AgLiHgSiS<sub>4</sub> in I-4 by PBEsol+D3(BJ) => hole mass (harmonic mean over directions) 1.238 m_e
K<sub>2</sub>ScSbTe<sub>4</sub> in P2/m by PBEsol => formation energy -0.88 eV/atom